formula; case; functional; remark; base-10 logarithm of the zero-point-corrected forward rate in s⁻¹ at 125 °C; base-10 logarithm of the zero-point-corrected forward rate in s⁻¹ at 400 °C
germanium dangling bond back-bonded to three germanium atoms near the interface of GeO2 with Ge(001); 0.9 Å into the Ge from interface 1, total charge 0, reaction: Ge-Cl + H2O → Ge-OH + HCl; HISS + transition-state theory with a kT/h prefactor; "one path at one site in one model; not checked against measurements"; 1.7; 6.5